Task: estimate the DFT-r2SCAN result for the titanium-vacancy pair (TiSi–VC) in 4H-carborundum (hk configuration, C(h) and Si(k) sites, total magnetic moment 0 μ_B for q = +2 and 1 μ_B for q = +1) (remark: such values missed their lab check).
Answer: emission width at 0 K (electron capture at charge +2) 0.35 eV

Task: estimate the RPBE result for the asymmetric 45° (-2 0 1)/(-9 1 2) boundary in a θ-CuAl2 bicrystal (remark: not checked against measurements).
Answer: grain boundary energy 0.41 J/m²

Task: estimate the rev-vdW-DF2 result for 6-atom Co cluster on α-SiO2(101) (cristobalite) with a surface F density of 4.9 nm⁻² (lowest-lying isomer found, unreacted with the support) (remark: the same calculation in r2SCAN+rVV10 missed its lab check; rests on an intact structure that is metastable against reacting with the surface; a cluster changed between flat and heaped in this method).
Answer: energy to detach one atom as an isolated adatom 4.12 eV, energy to split into adsorbed clusters of 4 and 2 atoms 4.64 eV and energy to split into adsorbed clusters of 3 and 3 atoms 4.71 eV

Q: What does ωB97X-D3(BJ) give for the transition state of the gas-phase abstraction RhCl(CO)2 + SiCl3 → Rh(CO)2 + SiCl4 (doublet path)?
A: The Rh-Cl distance (breaking bond) is 2.55 Å, the Rh-Cl Mayer bond order (breaking bond) is 0.42, the Si-Cl distance (forming bond) is 2.17 Å and the Si-Cl Mayer bond order (forming bond) is 0.86.